We ran PET-MAD-S 1.6 (machine-learned potential) on rhombohedral Zr3NbC4(11-20) surface in R-3m, #166 (4.9 Å thick) and found that its γ_surf is 3.54 J m⁻².

We ran HSE06@PBE on the (11-20) surface of Ba2PCl in R-3m (6.9 Å film) and found that its theoretical band gap Eg is 1.23 eV.

When neutral antisite S on the W sublattice in a sheet of WS2 (36-atom supercell) is calculated with LDA, the ionization potential is 5.60 eV.

We ran LDA on the (10-10) surface of wurtzite CdSe in P63mc (3.7 Å film) and found that its EA is 4.09 eV. As measured, CdSe (P63mc) has an electron affinity of 4.95 eV (approximate value).

When trigonal LaYO3(11-20) surface in P-3m1, #164 (5.6 Å thick) is calculated with MACE-MPA-0 (machine-learned potential), the γ_surf is 1.17 J m⁻².

When Sb substituting for Si in Be2YNbSiGe in P3m1 (11.1% Sb) is calculated with PBE, the unit-cell parameter a is 3.788 Å, the c is 7.489 Å, the average bond length at the dopant site (3 nearest neighbors) is 2.328 Å and the change in average atomic volume is 1.252 %.

We ran PBE on a sheet of VSnS3Se in P21/m (1 layer) and found that its magnetization M is 0.15 μB/atom.

We ran LDA on TiCoNiSi6 in P3m1 and found that its DOS near EF (about ±0.4 eV) is 0.265 states/eV per atom.

We ran Stillinger-Weber (force field) on monoclinic HgZnSTe in Cm, #8 and found that its atomic volume is 25.8 A^3/atom.

When trigonal RuCoCu2(11-20) surface in P3m1, #156 (5.1 Å thick) is calculated with PBEsol, the magnetization M is 0.45 μB/atom.

When the (111) surface of NiCu2 in Fm-3m (15.9 Å film) is calculated with PBE, the γ_surf is 1.03 J m⁻².

We ran WC on cubic K(001) surface in Im-3m, #229 (13.0 Å thick) (remark: doubtful: the k-mesh, or the interpolation on it, may be too coarse) and found that its DOS near EF (about ±0.2 eV) is 0.808 states/eV per atom.